Calculated properties

orthorhombic CoV₅ in Cmmm; r2SCAN meta-GGA; bare plasma frequency ω_pl 4.88 eV; square root of the mean-square Fermi velocity 3.58 ×10⁵ m/s; ρ_0 × λ 8.18 ×10⁻¹⁶ Ω m²; ω_p,min 3.82 eV; maximum Drude plasma frequency 5.60 eV; product of resistivity and electron mean free path along the most favourable axis 6.10 ×10⁻¹⁶ Ω m²
tetragonal Al₃ZnRh₄ in I4/mmm; r2SCAN meta-GGA; bare plasma frequency ω_pl 4.86 eV; square root of the mean-square Fermi velocity 8.00 ×10⁵ m/s; ρ_0 × λ 19.8 ×10⁻¹⁶ Ω m²; ω_p,min 4.69 eV; maximum Drude plasma frequency 4.94 eV; product of resistivity and electron mean free path along the most favourable axis 19.3 ×10⁻¹⁶ Ω m²